{"formula": "interstitial H in a-InGaZnO4 cooled at a rate of 270 K ps⁻¹", "case": "structure 5, 168 atoms per cell", "xc": "DD-PBE0 + transition-state theory with r2SCAN prefactors", "remark": "a learned potential made the glass; the activation energy is too high, to judge by measurements; the highest saddle's energy is only estimated", "activation energy E_a for diffusion of the defect with charge +1 between 100 and 400 °C [eV]": 0.99, "log₁₀(D₀ / cm² s⁻¹) for charge state +1, 100–400 °C": -1.6}